Sn substituting for Cu at the (101)[010] symmetric tilt grain boundary in θ-CuAl$_2$, 1.08 solute atoms per nm² by RPBE (remark: not checked against measurements; a lower structure of the clean boundary exists) → lowest segregation energy relative to the same kind of site in bulk CuAl$_2$ (negative if bound) -0.35 eV